Simulation summary

| Formula | Symmetry | Theory | DOS(EF) [per eV per atom] |
|---|---|---|---|
| TaNiTe5 | Cmcm | r2SCAN+rVV10 | 0.27 |